Computed values

the gas-phase reaction SiMe(OMe)3 + H2O → SiMe(OH)(OMe)2 + MeOH by ωB97M-V//PBE0-D3(BJ) (remark: not checked against measurements; the barrier from the reactants' complex may be much higher) => enthalpy of activation, ΔH‡, at T = 298 K for a single step, with separated reactants as the zero of enthalpy 92.4 kJ mol⁻¹, ΔG‡ (298 K, 1 bar), one step, relative to separated reactants 145 kJ mol⁻¹, ΔG‡ (500 K, 1 bar), one step, relative to separated reactants 180 kJ mol⁻¹, ΔG‡ (700 K, 1 bar), one step, relative to separated reactants 214 kJ mol⁻¹